[HLE16] titanite-type TaAlCaO5: relative permittivity ε_r (electronic contribution, averaged over directions) = 3.620, directionally averaged long-wavelength refractive index = 1.903
[DFT (PBEsol)] ZnNaSeH (space group R-3m), biaxially strained by +0.75% in the (11-20) plane: lowest zone-centre optic mode frequency (negative when imaginary) = 46.93 1/cm, relative permittivity ε_r (electronic contribution, averaged over directions) = 5.213, directionally averaged long-wavelength refractive index = 2.283